- initially bare Al(100), after adsorbing 9.4 I per nm², 1.27 nm² cell: rev-vdW-DF2//r2SCAN+rVV10 (remark: a rebuilt layer, which a real surface needn't reach; r2SCAN+rVV10 missed its lab check on level shifts) surface work function 5.15 eV, modification-induced work function change, ΔΦ 0.71 eV
- slab of W(110) with preadsorbed O (0.50 ML, 2×1 pattern, threefold hollow positions) and 7.1 F atoms subsequently adsorbed per nm², lateral cell area of 1.13 nm²: RPBE//r2SCAN+rVV10 (remark: a rebuilt layer, which a real surface needn't reach; r2SCAN+rVV10 missed its lab check on level shifts) surface work function 5.76 eV, modification-induced work function change, ΔΦ 0.92 eV
- CH<sub>3</sub>CH(CH<sub>2</sub>)CH<sub>3</sub> adlayer on Al-terminated Ni<sub>2</sub>Al<sub>3</sub>(10-11), simulation cell of 1.21 nm² in the surface plane: rev-vdW-DF2 Φ(θ = 3.3 nm⁻²) 3.87 eV, q<sub>Bader</sub> per adsorbate (average, 3.3 nm⁻²) -0.76 e, Φ(θ = 4.1 nm⁻²) 4.14 eV, q<sub>Bader</sub> per adsorbate (average, 4.1 nm⁻²) -0.73 e, Φ(θ = 5.0 nm⁻²) 4.07 eV, q<sub>Bader</sub> per adsorbate (average, 5.0 nm⁻²) -0.72 e
- hexagonal Ru (#194), freestanding 0.68-nm-thick (11-20)-oriented thin film, 5 layers of atoms, upper face decorated with ordered chlorine adatoms at an areal density of 5 nm⁻²: PBEsol on rescaled r2SCAN geometries (remark: this method missed its lab check on elements' work functions) average work function of the top and bottom surfaces 4.92 eV
- adlayer of dmap on Al/Cu-terminated θ-CuAl2(101), 1.41 nm² cell, dmap: 1-dimethylamino-2-propoxide: rev-vdW-DF2 (remark: the surface itself rearranges; at best metastable in rev-vdW-DF2; lies above a mixture of thinner and denser layers in rev-vdW-DF2) Φ(θ = 2.8 nm⁻²) 2.49 eV, q<sub>Bader</sub> per adsorbate (average, 2.8 nm⁻²) -0.96 e
- TiN(100) surface carrying 5.6 adsorbed iodine atoms per nm², with no adsorbates beforehand, lateral cell area of 0.71 nm²: RPBE//r2SCAN+rVV10 surface work function 5.28 eV, modification-induced work function change, ΔΦ 2.64 eV
- tetragonal W<sub>2</sub>N (#141), freestanding NW (wire axis ∥ [110], D = 0.78 nm), 24 atoms per unit cell, composition W<sub>16</sub>N<sub>8</sub>: DFT-r2SCAN (remark: this method missed its lab check on elements' work functions; partly reconstructed from the ideal cut; magnetic here, unlike the bulk, perhaps spuriously) WF 4.46 eV
- Ni (Fm-3m), free-standing 2.2 nm thick (111) film, 11 atomic layers: r2SCAN on rescaled PBEsol geometries (remark: this method missed its lab check on elements' work functions) WF 4.86 eV